Calculated properties

Crystal; Space group; Method; Remark; Formation energy [eV per atom]
VClBr3; Pmn21; HSE06+D3(BJ); -; -1.18
Hf-Nb-Au-In compound HfNb₃AuIn; P1; PET-MAD-S 1.6 (machine-learned potential); -; -0.15
Ni-Cu-Al compound NiCuAl; Cmcm; DFT-HSE06; -; -0.44
K₂O₈PbSSe; R3m; r2SCAN+rVV10; -; -1.66
Ni-Cu-Sn compound Ni₃CuSn₂; P6/mmm; N12; -; -0.13
titanium ruthenium silicide (Ti₂RuSi₂); P4/mbm; DFT-PBEsol; -; -0.84
MgZrGa6; P4/mmm; DFT-HSE06; doubtful: it includes the strain energy of another functional's geometry; -0.27
Zr-Ni-Ag-Al compound ZrNiAgAl; P6̄m2; OFR2; doubtful: it includes the strain energy of another functional's geometry; -0.35